| Compound | Space group | Method | Remark | Result |
|---|---|---|---|---|
| Ca2Bi2O2S3 | C2/m | HSE06+SOC | - | intrinsic carrier conc. (T = 900 K) 2e+15 cm^-3 |
| CdGaAsS | R3m | r²SCAN+SOC | The undoped crystal's own electrons and holes change the coefficient by 10 μV/K or more up to 10¹⁸ per cm³ at 900 K, and the second set's often at heavier doping and lower temperature too. Those values hang on the gap, and on giving electrons and holes the same relaxation time. r2SCAN usually makes a gap too narrow. HSE06 gives these bands a gap of 1.30 eV | intrinsic carrier conc. (T = 600 K) 1e+15 cm^-3; intrinsic carrier conc. (T = 900 K) 4.4e+16 cm^-3 |
| barium trisulfide (BaS₃) | P2₁2₁2, orthorhombic | r²SCAN+SOC | The undoped crystal's own electrons and holes change the coefficient by 10 μV/K or more up to 10¹⁸ per cm³ at 900 K, and the second set's often at heavier doping and lower temperature too. Those values hang on the gap, and on giving electrons and holes the same relaxation time. r2SCAN usually makes a gap too narrow. HSE06 gives these bands a gap of 1.98 eV | intrinsic carrier conc. (T = 900 K) 9.1e+16 cm^-3 |
| FeP₃ | P1̄, triclinic | r²SCAN+SOC | The undoped crystal's own electrons and holes change the coefficient by 10 μV/K or more up to 10¹⁸ per cm³ at 600 K and up to 10¹⁹ at 900 K, and the second set's often at heavier doping and lower temperature too. Those values, of which some even have their sign reversed, hang on the gap, and on giving electrons and holes the same relaxation time. r2SCAN usually makes a gap too narrow | intrinsic carrier conc. (T = 600 K) 9.3e+16 cm^-3; intrinsic carrier conc. (T = 900 K) 3.5e+18 cm^-3 |
| Cu₂ZnSiTe₂S₂ | C2, monoclinic | r²SCAN+SOC | The undoped crystal's own electrons and holes change the coefficient by 10 μV/K or more up to 10¹⁸ per cm³ at 900 K, and the second set's often at heavier doping and lower temperature too. Those values hang on the gap, and on giving electrons and holes the same relaxation time. r2SCAN usually makes a gap too narrow. HSE06 gives these bands a gap of 1.66 eV | intrinsic carrier conc. (T = 600 K) 1.5e+15 cm^-3; intrinsic carrier conc. (T = 900 K) 1.2e+17 cm^-3 |
| Sr₄SbPO | I4mm, tetragonal | HSE06+SOC | - | intrinsic carrier conc. (T = 900 K) 1.7e+15 cm^-3 |
| LaP₇ | P2₁/c, monoclinic | r²SCAN+SOC | The undoped crystal's own electrons and holes change the coefficient by 10 μV/K or more up to 10¹⁹ per cm³ at 900 K, and the second set's often at heavier doping and lower temperature too. Those values hang on the gap, and on giving electrons and holes the same relaxation time. r2SCAN usually makes a gap too narrow. HSE06 gives these bands a gap of 1.43 eV | intrinsic carrier conc. (T = 600 K) 1.2e+16 cm^-3; intrinsic carrier conc. (T = 900 K) 6.6e+17 cm^-3 |
| BaIn₂As₂ | P2/m, monoclinic | HSE06+SOC | - | intrinsic carrier conc. (T = 600 K) 1.5e+16 cm^-3; intrinsic carrier conc. (T = 900 K) 2.9e+17 cm^-3 |
| NaBa₄CuO₄(CO₃)₂ | I4̄2m, tetragonal | r²SCAN+SOC | - | intrinsic carrier conc. (T = 900 K) 3e+16 cm^-3 |
| strontium hexaboride (SrB₆) | Pm3̄m, cubic | r²SCAN+SOC | The undoped crystal's own electrons and holes change the coefficient by 10 μV/K or more up to 10¹⁹ per cm³ at 300 K, up to 10²⁰ at 600 K and up to 10²⁰ at 900 K, and the second set's often at heavier doping and lower temperature too. Those values hang on the gap, and on giving electrons and holes the same relaxation time. r2SCAN usually makes a gap too narrow. HSE06 gives these bands a gap of 0.41 eV | intrinsic carrier conc. (T = 300 K) 9.1e+18 cm^-3; intrinsic carrier conc. (T = 600 K) 3.1e+19 cm^-3; intrinsic carrier conc. (T = 900 K) 6.4e+19 cm^-3 |
| Ba₄As₂S | I4̄2d, tetragonal | r²SCAN+SOC | - | intrinsic carrier conc. (T = 900 K) 3.5e+16 cm^-3 |
| chalcopyrite ZnGeSb2 | I-42d | r²SCAN+SOC | The undoped crystal's own electrons and holes change the coefficient by 10 μV/K or more up to 10¹⁸ per cm³ at 300 K, up to 10¹⁹ at 600 K and up to 10²⁰ at 900 K, and the second set's often at heavier doping and lower temperature too. Those values, of which some even have their sign reversed, hang on the gap, and on giving electrons and holes the same relaxation time. r2SCAN usually makes a gap too narrow. HSE06 gives these bands a gap of 0.47 eV | intrinsic carrier conc. (T = 300 K) 3.6e+17 cm^-3; intrinsic carrier conc. (T = 600 K) 4.6e+18 cm^-3; intrinsic carrier conc. (T = 900 K) 1.6e+19 cm^-3 |
| tantalum tetrachloride (TaCl₄) | C2/m, monoclinic | r²SCAN+SOC | The undoped crystal's own electrons and holes change the coefficient by 10 μV/K or more up to 10¹⁹ per cm³ at 900 K, and the second set's often at heavier doping and lower temperature too. Those values, of which some even have their sign reversed, hang on the gap, and on giving electrons and holes the same relaxation time. r2SCAN usually makes a gap too narrow. HSE06 gives these bands a gap of 2.09 eV; The holes are so heavy that they may hop rather than move in bands, which the calculation assumes | intrinsic carrier conc. (T = 900 K) 3.4e+17 cm^-3 |
| orthorhombic arsenic | - | HSE06+SOC | - | intrinsic carrier conc. (T = 300 K) 2.5e+16 cm^-3; intrinsic carrier conc. (T = 600 K) 1.1e+18 cm^-3; intrinsic carrier conc. (T = 900 K) 5.5e+18 cm^-3 |
| Sr₄N₂S | Cmcm, orthorhombic | r²SCAN+SOC | The undoped crystal's own electrons and holes change the coefficient by 10 μV/K or more up to 10¹⁹ per cm³ at 900 K, and the second set's often at heavier doping and lower temperature too. Those values, of which some even have their sign reversed, hang on the gap, and on giving electrons and holes the same relaxation time. r2SCAN usually makes a gap too narrow. HSE06 gives these bands a gap of 1.32 eV | intrinsic carrier conc. (T = 600 K) 1.4e+16 cm^-3; intrinsic carrier conc. (T = 900 K) 5.5e+17 cm^-3 |
| ZrSe2S | P21/m | HSE06+SOC | - | intrinsic carrier conc. (T = 600 K) 1.1e+15 cm^-3; intrinsic carrier conc. (T = 900 K) 1.2e+17 cm^-3 |
| Sr2Ca2As2O | I4/mmm | r²SCAN+SOC | - | intrinsic carrier conc. (T = 900 K) 1.1e+16 cm^-3 |
| Ag2Ti4O9 | C2/m | r²SCAN+SOC | - | intrinsic carrier conc. (T = 900 K) 4.6e+15 cm^-3 |
| Bi₂SnSe₄ | R3̄m, rhombohedral | r²SCAN+SOC | The undoped crystal's own electrons and holes change the coefficient by 10 μV/K or more up to 10¹⁹ per cm³ at 300 K, up to 10²⁰ at 600 K and up to 10²⁰ at 900 K, and the second set's often at heavier doping and lower temperature too. Those values hang on the gap, and on giving electrons and holes the same relaxation time. r2SCAN usually makes a gap too narrow. HSE06 gives these bands a gap of 0.20 eV | intrinsic carrier conc. (T = 300 K) 9.2e+17 cm^-3; intrinsic carrier conc. (T = 600 K) 1.1e+19 cm^-3; intrinsic carrier conc. (T = 900 K) 3.8e+19 cm^-3 |
| HfZrTiNi₃PdAs₄ | Pm, monoclinic | r²SCAN+SOC | The undoped crystal's own electrons and holes change the coefficient by 10 μV/K or more up to 10²⁰ per cm³ at 300 K, up to 10²¹ at 600 K and up to 10²¹ at 900 K, and the second set's often at heavier doping and lower temperature too. Those values, of which some even have their sign reversed, hang on the overlap, and on giving electrons and holes the same relaxation time. r2SCAN can close a real gap. HSE06 gives these bands no gap | intrinsic carrier conc. (T = 300 K) 1.8e+20 cm^-3; intrinsic carrier conc. (T = 600 K) 3.6e+20 cm^-3; intrinsic carrier conc. (T = 900 K) 6.3e+20 cm^-3 |
| Sb₂Te₂Se | R3m, rhombohedral | HSE06+SOC | - | intrinsic carrier conc. (T = 300 K) 1.1e+16 cm^-3; intrinsic carrier conc. (T = 600 K) 8.5e+17 cm^-3; intrinsic carrier conc. (T = 900 K) 6.3e+18 cm^-3 |
| Dy2CdGe2 | P4/mbm | HSE06 | - | intrinsic carrier conc. (T = 300 K) 1.3e+21 cm^-3; intrinsic carrier conc. (T = 600 K) 1.3e+21 cm^-3; intrinsic carrier conc. (T = 900 K) 1.4e+21 cm^-3 |
| BaLaAuTe₃ | Cmcm, orthorhombic | r²SCAN+SOC | The undoped crystal's own electrons and holes change the coefficient by 10 μV/K or more up to 10¹⁸ per cm³ at 900 K, and the second set's often at heavier doping and lower temperature too. Those values hang on the gap, and on giving electrons and holes the same relaxation time. r2SCAN usually makes a gap too narrow. HSE06 gives these bands a gap of 1.17 eV | intrinsic carrier conc. (T = 600 K) 3.4e+15 cm^-3; intrinsic carrier conc. (T = 900 K) 1.7e+17 cm^-3 |
| RbPt2S3 | R-3m | r²SCAN+SOC | The undoped crystal's own electrons and holes change the coefficient by 10 μV/K or more up to 10¹⁸ per cm³ at 900 K, and the second set's often at heavier doping and lower temperature too. Those values hang on the gap, and on giving electrons and holes the same relaxation time. r2SCAN usually makes a gap too narrow. HSE06 gives these bands a gap of 2.07 eV | intrinsic carrier conc. (T = 900 K) 1.3e+17 cm^-3 |